Calculated properties

[r²SCAN, of the electrons alone, at long wavelengths] InI7 (P-1, no. 2): double refraction = 1.274, index of refraction = 2.574
[DFT-r2SCAN] Zr2AlC MAX phase: E_f = -0.74 eV/atom
[G0W0@r²SCAN] CsCd (P-1, no. 2): G0W0 quasiparticle lifetime of electrons 2 eV above the Fermi level = 2.83 fs, G0W0 electron inelastic mean free path at 2 eV = 0.7 nm, G0W0 electron inelastic mean free path at 5 eV = 0.3 nm, G0W0 quasiparticle lifetime of holes 2 eV below the Fermi level = 2.0 fs, hole IMFP at 2 eV (G0W0) = 1.3 nm
[DFT-r2SCAN] Hf4CN3 (R-3m): G-modulus = 182 GPa, Young's modulus (Y) = 445 GPa
[r²SCAN+rVV10] TiSnTe4 (Cmc2_1, no. 36), (010)-oriented surface: VBM depth below vacuum = 4.60 eV
[r²SCAN+rVV10] CuHg2BS4 (I-4, no. 82): crystallographic density D_x = 6.61 g cm⁻³, energy relative to competing phases = 33 meV atom⁻¹, E_coh per atom = 3.35 eV/atom
[DFT-HSE06] La3AlS6 (Cmc2_1, no. 36): net magnetic moment μ = 0.00 μB per atom
[PBE0] Ca2Al6O11 (Pnnm): net magnetic moment μ = 0.00 μB per atom
[r²SCAN+U] FeAlTeO6 (P-31c, no. 163), (0001)-oriented surface: VBM depth below vacuum = 8.64 eV
[r²SCAN+U] Mg6VO8 (Fm-3m, no. 225) (remark: the magnetic order is undecided): site magnetic moment (max.) = 0.80 Bohr magnetons, μ_0M = 0.08 T, ferromagnetic stabilization energy relative to the lowest competing magnetic order = 0.0 meV per magnetic atom
[r²SCAN+rVV10] MgIn2Te4 (magnesium indium telluride) (I-4, no. 82): crystallographic density D_x = 5.15 g cm⁻³, energy relative to competing phases = -11 meV atom⁻¹, E_coh per atom = 3.05 eV/atom [experimental value: MgIn2Te4 (β-Cu2HgI4 type, I-42m): density = 5.39 g/cm³]
[r²SCANh] Ag2InGaO4 (C2/m, no. 12) (remark: without LO-TO splitting): highest-frequency Γ mode without LO–TO splitting = 653 cm-1
[Ziman's formula (on r²SCAN's electron-phonon coupling, with PBEsol's spin-orbit correction)] Th (thorium) (Fm-3m, no. 225), spin-orbit: if heavy: d ln ρ_e-ph/dT at T = 300 K (r2SCAN, SOC-corrected where applicable) = 0.341 % per K
[DFT-r2SCAN] Ti3Co4Zn (R-3m), (0001) surface: work function φ = 4.62 eV
[DFT-r2SCAN] Ni2Bi3 (P6_3/mmc, no. 194): mean atomic volume = 22.5 Å^3/atom
[DFT-r2SCAN] NaBaY(BO3)2 (R-3): mean atomic volume = 13.5 Å^3/atom
[DFT-HSE06] GeSi2O6 (C2, no. 5), temperature: 300: κ_L along the highest-κ_L direction (BTE, HSE06, 300 K) = 7.07 W/(m K), isotropic average of κ_l at 300 K in the absence of isotopic disorder (HSE06 Boltzmann transport calculation) = 5.25 W/(m K), fraction of the scattering of heat-carrying phonons arising from four-phonon (4ph) processes in an HSE06 Boltzmann transport calculation at 300 K = 30.9 %, HSE06 BTE mean free path Λ_50 at 50% thermal conductivity accumulation at 300 K = 13.7 nm, κ_L along a at 300 K (HSE06, BTE) = 3.93 W/(m K), lattice thermal conductivity along the b axis at 300 K from the Boltzmann transport equation with HSE06 = 4.67 W/(m K)
[DFT-HSE06] α-disodium disilicate: theoretical E_g = 6.27 eV
[DFT-r2SCAN] Rh2O3 (rhodium sesquioxide) (Pbcn, no. 60): E_f = -0.89 eV/atom [experimental value: Rh2O3 (phase not stated): formation enthalpy = -0.794 eV/atom (298 K)]
[RPBE against the same mixture relaxed again] Li2NiGa (F-43m, no. 216), compare: mixture: RPBE formation energy with respect to the mixture of competing phases = -6 meV atom⁻¹
[DFT-HSE06] InSbS4 (P2/m): theoretical E_g = 1.12 eV
[DFT-r2SCAN] Sc2OsZn (P4/mmm): mean atomic volume = 17.6 Å^3/atom
[the bands' velocities (r²SCAN, with PBEsol's spin-orbit correction)] Ba2PdSn6 (Amm2, no. 38), spin-orbit: if heavy: plasma energy ħω_p calculated with r2SCAN, including any SOC shift = 3.99 eV
[DFT-HSE06] Mg2HgCdS4 (I-42m, no. 121): theoretical E_g (direct) = 2.63 eV
[phonons alone in PBEsol, with the spins held in order, at 300 K] L10 iron palladium (P4/mmm, no. 123): mean free path of conduction electrons at 300 K limited by lattice vibrations alone = 71.3 nm, resistivity due to electron-phonon scattering at 300 K = 2.29 μΩ·cm
[r²SCAN+rVV10, for the best-conducting or the mean polarisation] Y5Bi4Se (R-3m): interband onset energy (interband ε₂ = 1, best-conducting or average polarisation) = 0.33 eV
[DFT-r2SCAN] LiNbO3-type PbZnO3: G-modulus = 58 GPa, Young's modulus (Y) = 153 GPa
[r²SCAN+rVV10] AgScS2 (R3m, no. 160), (10-11)-oriented surface: surface energy σ = 0.69 J m-2
[r²SCAN+rVV10] LiPF6·3H2O (P63mc): E_f = -1.98 eV/atom
[r²SCAN+U+rVV10] VWO5 (P4/n): crystallographic density D_x = 5.80 g cm⁻³, energy relative to competing phases = 57 meV atom⁻¹
[an index that was given by hand] Hf3AlC2 MAX phase (P6_3/mmc, no. 194), gap: HSE06, wavelength: 365, period: 100, width: 30, height: 150 (remark: with an index that was given by hand): WGP extinction ratio at 365 nm = 30.3 dB, film n at 365 nm = 3.14, imaginary refractive index k of the film at 365 nm = 1.97
[G0W0@r²SCAN, with spin-orbit coupling where it matters, at 300 K] Ti3Sn7O20 (Cmmm, no. 65): m*_DOS (electrons, G0W0) = 1.89 m0